Computed values

According to PBEsol, PbNa2O2 (No. 19) has a vt (polycrystal) of 1.915 km s⁻¹ and a θD^el of 246.5 K.

At the PBEsol level, TiHfGe2 (P-6m2) shows a vt (polycrystal) of 2.583 km s⁻¹ and a θD^el of 332.8 K.

At the r2SCAN level, 2H-GaP shows a vt (polycrystal) of 3.745 km s⁻¹ and a θD^el of 453.2 K. When GaP (F-43m) is measured, the transverse speed of sound is 3.75 km/s. When GaP (sphalerite, F-43m) is measured, the Debye temperature is 446 K.

At the PBE+U level, TiSiO4 (Cmmm) shows a vt (polycrystal) of 5.880 km s⁻¹ and a θD^el of 919.7 K.